Computed values

With TASK, we obtain for In-site Si near the a-HfO$_{2}$/a-In$_{3}$GaZn$_{2}$O$_{8}$ interface (3.3 Å into the amorphous In3GaZn2O8 from interface 1) (remark: one site in one model; shallow levels aren't counted) a most stable charge state over the full E$_{F}$ range of the a-In$_{3}$GaZn$_{2}$O$_{8}$ bandgap of 1 e. With HISS, we obtain for O vacancy in the vicinity of the a-In$_{3}$GaZn$_{2}$O$_{8}$/a-Al$_{2}$O$_{3}$ interface (0.4 Å into the amorphous In3GaZn2O8 from interface 1) (remark: one site in one model; shallow levels aren't counted; a lower structure may be missing) a most stable charge state over the full E$_{F}$ range of the a-In$_{3}$GaZn$_{2}$O$_{8}$ bandgap of 2 e.